DFT results

DFT (r2SCAN) gives the v(Ga)–F(i) complex in hexagonal GaN (overall spin moment 1 μB when the defect charge is -1, 0 μB when it is -2) (remark: the spin is unsure) a generalized coordinate change ΔQ, charge states -1/-2 of 1.73 amu^½ Å and a maximum atomic displacement between charge states -1 and -2 of 0.22 Å.